First-principles data

[B3LYP-D4/C-PCM] third TS of the aqueous In(OH)2(H2O)-PH2 + HF reaction (In-P bond-breaking pathway, cluster model of InP), 3 further explicit waters, etchant at 1 mol/L, a path on which the metal first binds the new group; at this point: In-P breaks: In-P distance (bond to the leaving group) = 3.624 Å, magnitude of the imaginary frequency = 56 cm-1